## Sc₄ZrRu₅ (space group P4/mmm, #123), (110) facet, 4.5 Å slab
v2-sregTM results
E_vac − EF: 3.98 eV

## TiPtGe2 (space group Pmc21), (010) surface, 12.9 Å film
DFT-r2SCAN results
E_vac − EF: 4.83 eV

## Fe₂Ge, (110)-oriented slab, around 11 Å in thickness
DFT-PBEsol results
E_vac − EF: 4.68 eV

## ordered Hf₁.₅Zr₀.₅CN (space group C2/m, #12), (010) facet, 8.1 Å slab
DFT-PBEsol results
E_vac − EF: 3.25 eV

## Ca₃Ni₄In₄, (001)-oriented slab, ca. 8 Å thick, in the ordered crystal's own setting
HISS results
remark: doubtful: this k-mesh is coarse for a metal
E_vac − EF: 4.01 eV

## Au2GaSb (space group I-42d), (110) surface, 11.2 Å film
DFT-HSE06 results
remark: doubtful: the cells may differ in a second way, such as a distortion that only some of them made, so their differences needn't come from the stated change
E_vac − EF: 4.65 eV

## V₄Cr₃ (space group Cm, #8), (010) facet, 7.2 Å slab
DFT-HSE06 results
E_vac − EF: 3.81 eV

## VCr (space group Imma), (110) surface, 7.0 Å film
DFT (LDA) results
E_vac − EF: 3.90 eV

## SrPdSb (space group P-6m2, #187), (11-20) facet, 6.8 Å slab
TASK results
E_vac − EF: 3.42 eV

## PdTe₅ (space group P2/m, #10), (100) facet, 20.3 Å slab
DFT-r2SCAN results
E_vac − EF: 4.91 eV

## Mo₂CoNiSi₂ (space group R3m, #160), (11-20) facet, 5.8 Å slab
r²SCAN+rVV10 results
E_vac − EF: 4.66 eV

## Ta₇Ir₆ (space group R-3m, #166), (10-11) facet, 8.9 Å slab
r²SCAN+SOC results
E_vac − EF: 4.57 eV

## Co₄AgSe₈ (space group F-43m, #216), (001) facet, 14.9 Å slab
DFT-PBEsol results
E_vac − EF: 5.21 eV

## Y6ZnSe5 (space group C2/m), (010) surface, 12.1 Å film
DFT-r2SCAN results
E_vac − EF: 2.61 eV

## HfTi₂Te₆ (space group P-31m, #162), 2D form, 1 ML
SCAN+rVV10 results
remark: doubtful
E_vac − EF: 4.90 eV

## Co3PtNi3 (space group P63/m), (0001) surface, 10.2 Å film
HSEsol results
remark: doubtful: the run may have ended in a false, metastable or unconverged electronic or spin state
E_vac − EF: 4.53 eV